Calculated properties

DFT-r2SCAN predicts that C15b AuBe5 has a density of states within about 0.2 eV of the Fermi level of 0.146 states/eV per atom.
DFT (LDA) gives NbRu4Ti (space group F-43m, No. 216) a density of states within about 0.2 eV of the Fermi level of 1.136 states/eV per atom.
DFT-PBEsol gives AgBiO3 (space group R-3) (+1.2% uniaxial strain along [0001]) a density of states within about 0.2 eV of the Fermi level of 0.778 states/eV per atom, an energy relative to the unstrained cell of 0.300 meV/atom and a uniaxial stress, positive in tension of 0.572 GPa.
r2SCAN+rVV10 predicts that MoS4Zr (space group P-6m2, No. 187) (remark: doubtful) has a density of states within about 0.2 eV of the Fermi level of 0.149 states/eV per atom.
LAK gives GeHg2O5Sn (space group P3m1, No. 156) a density of states within about 0.2 eV of the Fermi level of 0.161 states/eV per atom.
PBE+D3(BJ) predicts that NbSn2Se6 (space group C2/m) has a density of states within about 0.2 eV of the Fermi level of 0.264 states/eV per atom.
GFN1-xTB (tight binding) predicts that AlB3As4 (space group Imm2) (remark: doubtful: it relaxed to a cell whose proportions differ from the given one's by over 8%) has a density of states within about 0.2 eV of the Fermi level of 0.190 states/eV per atom.
DFT (LDA) predicts that C8K (space group P6/mmm, No. 191) (lattice parameters set to RbC8 values) has a density of states within about 0.2 eV of the Fermi level of 0.251 states/eV per atom.